Computed values

formula	symmetry	functional	energy of mixing from ZnTe and CdTe in the F-43m structure [meV/atom]
ZnCd3Te4	P-43m	PET-MAD-S 1.6 (machine-learned potential)	5.319